Calculations on orthorhombic Ti2S (space group Pnnm, orthorhombic) with DFT-r2SCAN yield a formation energy of -1.21 eV per atom.

Calculations on D019 Ti3Ga (space group P63/mmc) with DFT-PBEsol yield a formation energy of -0.35 eV per atom.

With DFT-r2SCAN, we obtain for monoclinic SrSn3S4 (space group Pm, monoclinic) a formation energy of -0.95 eV per atom.

Calculations on pseudocubic Si3P4 (space group P-43m, cubic) with DFT-r2SCAN yield a formation energy of -0.14 eV per atom.

With DFT-r2SCAN, we obtain for orthorhombic Rb2PdTe2 (space group Immm, orthorhombic) a formation energy of -0.95 eV per atom.

With r2SCAN+U, we obtain for BaZnV2O7 (space group P21/c) a formation energy of -2.55 eV per atom.

With r2SCAN+rVV10, we obtain for orthorhombic Ti3GeO8 (space group Cmmm, orthorhombic) a formation energy of -2.98 eV per atom.

With DFT-HSE06, we obtain for rhombohedral SmZnPO (space group R-3m, rhombohedral) a formation energy of -1.98 eV per atom.

Calculations on monoclinic Ti2FeSi2 (space group C2/m, monoclinic) with r2SCAN+rVV10 yield a formation energy of -0.66 eV per atom.

Calculations on TlSe-type In0.5Ga0.5Te with optB86b-vdW yield a formation energy of -0.29 eV per atom.

With DFT-r2SCAN, we obtain for tetragonal Ag3Ge (space group I4/mmm, tetragonal) a formation energy of 0.14 eV per atom.

Calculations on rhombohedral Mg2MnGa6 (space group R-3m, rhombohedral) with DFT-r2SCAN yield a formation energy of -0.09 eV per atom.

Calculations on α-MoGe2 with DFT-r2SCAN yield a formation energy of -0.14 eV per atom.

In the lab, InN (wurtzite, P63mc) shows a formation enthalpy of -17.6 kJ/mol (298 K). Calculations on rock-salt InN with DFT-r2SCAN yield a formation energy of 0.07 eV per atom.

With DFT-HSE06, we obtain for cubic Zn3BeSe4 (space group P-43m, cubic) a formation energy of -0.87 eV per atom.

Calculations on Ba2CuGeSi2 (space group Pmm2) with r2SCAN+rVV10 yield a formation energy of -0.51 eV per atom.

With DFT-HSE06, we obtain for arsenopyrite-type RhP2 (space group P21/c, monoclinic) a formation energy of -0.86 eV per atom.

Calculations on monoclinic Rb2Sb4S7 (space group P21/c, monoclinic) with HSEsol yield a formation energy of -0.60 eV per atom.

Calculations on alpha-Zn2V2O7 (space group C2/c, monoclinic) with DFT-r2SCAN yield a formation energy of -2.24 eV per atom.

With r2SCAN+rVV10, we obtain for hexagonal Zr5Sn3Si (space group P63/mcm, hexagonal) a formation energy of -0.81 eV per atom.

Calculations on chalcopyrite CuBSe2 (space group I-42d, tetragonal) with DFT-r2SCAN yield a formation energy of -0.19 eV per atom.

Calculations on Cu3PS4 (space group Pmn21) with r2SCAN+D4 yield a formation energy of -0.38 eV per atom.

Calculations on rhombohedral K4HgAs2 (space group R-3m, rhombohedral) with HSE06+D3 yield a formation energy of -0.50 eV per atom.

With DFT-r2SCAN, we obtain for tetragonal RaNb7O9 (space group P4/mmm, tetragonal) a formation energy of -2.49 eV per atom.

With DFT-r2SCAN, we obtain for orthorhombic La3Pd4Zn4 (space group Immm, orthorhombic) a formation energy of -0.72 eV per atom.

Calculations on triclinic Hg3GeO4 (space group P1, triclinic) with r2SCAN+rVV10 yield a formation energy of -0.88 eV per atom.

With DFT-r2SCAN, we obtain for orthorhombic Li4TiO4 (space group Cmcm, orthorhombic) a formation energy of -2.58 eV per atom.

Calculations on monoclinic CaMgF4 (space group C2/c, monoclinic) with r2SCAN+rVV10 yield a formation energy of -4.06 eV per atom.

With r2SCAN+rVV10, we obtain for Pb2SnO4 (space group Pbam) a formation energy of -1.58 eV per atom.

With DFT-r2SCAN, we obtain for orthorhombic Ti4GeN2 (space group Cmcm, orthorhombic) a formation energy of -1.42 eV per atom.

With rev-vdW-DF2, we obtain for LaZn2PN4 (space group I-42m) a formation energy of -0.81 eV per atom.

Calculations on Ru3Si7 (space group Im-3m) with DFT-r2SCAN yield a formation energy of -0.33 eV per atom.